First-principles data

wurtzite AlN [P63mc], Y on Al's site next to a vacancy of Al, charge 0, spin 3/2, about Cs symmetry, nucleus: N with 3 Al at 1.87 to 1.89 Å, with the most spin, mean of 2 alike
functional: HSE
net p spin on the atom (in its PAW sphere): 0.514 electrons

monoclinic ZrO2 [P21/c], N on O's site next to Y on Zr's site, charge -1, spin 1/2, on the O site with 4 Zr at a mean 2.21 Å, about C1 symmetry, nucleus: O with 3 Zr at 2.14 to 2.21 Å and 1 Y at 2.25 Å, 2.75 Å from the atom with the most spin
functional: HSE
remark: this charge is never the stable one
net p spin on the atom (in its PAW sphere): 0.019 electrons

A-type La$_2$O$_3$, nitrogen-on-oxygen substitution paired with a silicon-on-lanthanum substitution (NO–SiLa), charge +3, spin 1/2, on the O site with 4 La at a mean 2.39 Å, about C1 symmetry, nucleus: O with 5 La at 2.41 to 2.99 Å, 3.13 Å from the atom with the most spin
functional: HSE
net p spin on the atom (in its PAW sphere): 0.021 electrons

bixbyite Y$_2$O$_3$, calcium-on-yttrium substitution paired with a nitrogen-on-oxygen substitution (CaY–NO), charge +1, spin 1/2, on the Y site with 6 O at a mean 2.28 Å, about C1 symmetry, nucleus: O with 1 N at 1.39 Å, 1 Ca at 2.32 Å and 2 Y at 2.44 to 2.52 Å, 1.39 Å from the atom with the most spin
functional: HSE
net p spin on the atom (in its PAW sphere): 0.163 electrons

α-quartz SiO$_2$, zirconium-on-silicon substitution paired with interstitial copper (Zr$_{\mathrm{Si}}$–Cu$_{\mathrm{i}}$), charge +2, spin 1/2, about C1 symmetry, nucleus: O with 2 Si at 1.64 to 1.66 Å and 1 Cu at 2.28 Å, 2.28 Å from the atom with the most spin
functional: HSE
net p spin on the atom (in its PAW sphere): 0.022 electrons

HfZrO4 [Pc], Al on Zr's site next to N on O's site, polar orthorhombic phase, Hf and Zr in alternate (001) planes, charge +3, spin 1/2, on the O site with 1 Hf and 2 Zr at a mean 2.11 Å, about C1 symmetry, nucleus: N with 2 O at 1.32 to 1.35 Å and 1 Al at 1.94 Å, part of the defect and with the most spin
functional: HSE
net p spin on the atom (in its PAW sphere): 0.415 electrons

wurtzite GaN, beryllium-on-gallium substitution paired with a zinc-on-gallium substitution (BeGa–ZnGa), charge -1, spin 1/2, about C1 symmetry, nucleus: N with 1 Be at 1.81 Å, 2 Ga at 1.95 to 1.96 Å and 1 Zn at 2.30 Å, with the most spin
functional: HSE
net p spin on the atom (in its PAW sphere): 0.451 electrons

HfSiO4 [I41/amd], La on Hf's site next to interstitial H, charge -1, spin 1/2, about C1 symmetry, nucleus: O with 1 Si at 1.61 Å, 1 Hf at 2.11 Å and 1 La at 2.34 Å, 2.0 Å from the atom with the most spin
functional: HSE
remark: this charge is never the stable one
net p spin on the atom (in its PAW sphere): 0.056 electrons

α-Al$_2$O$_3$, hafnium-on-aluminum substitution paired with an aluminum vacancy (HfAl–VAl), charge +2, spin 2, about C1 symmetry, nucleus: O with 4 Al at 1.89 to 2.04 Å, 5.11 Å from the atom with the most spin
functional: HSE
remark: the ground state is unsure
net p spin on the atom (in its PAW sphere): 0.201 electrons

hexagonal BN, boron on the nitrogen site paired with nitrogen on the boron site (BN–NB), at the measured lattice, charge -1, spin 1/2, about C1 symmetry, nucleus: N with 2 B at 1.38 to 1.45 Å and 1 N at 1.42 Å, part of the defect, 2.61 Å from the atom with the most spin
functional: HSE
remark: this charge is never the stable one
net p spin on the atom (in its PAW sphere): 0.023 electrons

B1 MgO, nitrogen-on-oxygen substitution paired with a sodium-on-magnesium substitution (NO–NaMg), charge 0, spin 1, about C2v symmetry, nucleus: N with 5 Mg at 2.19 to 2.22 Å and 1 Na at 2.24 Å, part of the defect and with the most spin
functional: HSE
net p spin on the atom (in its PAW sphere): 1.053 electrons

alpha-quartz GeO$_2$, aluminum-on-germanium substitution (AlGe), charge 0, spin 1/2, about C1 symmetry, nucleus: O with 1 Al at 1.72 Å and 1 Ge at 1.72 Å, 2.68 Å from the atom with the most spin
functional: HSE
remark: HSE06, which gave the structure, may spread the hole too far
net p spin on the atom (in its PAW sphere): 0.108 electrons

β-Ga2O3, Tc-for-Ga substitution, charge +3, spin 1/2, on the Ga site with 4 O at a mean 1.84 Å, about Cs symmetry, nucleus: O with 1 Tc at 1.73 Å and 2 Ga at 2.19 to 2.20 Å, 1.73 Å from the atom with the most spin
functional: HSE
net p spin on the atom (in its PAW sphere): 0.054 electrons

Hf1 O2 [Pca2$_1$], aluminum-on-hafnium substitution paired with a fluorine-on-oxygen substitution (AlHf–FO), charge -1, spin 1/2, on the O site with 3 Hf at a mean 2.10 Å, about C1 symmetry, nucleus: O with 4 Hf at 2.10 to 2.27 Å, 2.27 Å from the atom with the most spin
functional: HSE
remark: this charge is never the stable one; the electron may be partly the host's own
net p spin on the atom (in its PAW sphere): 0.025 electrons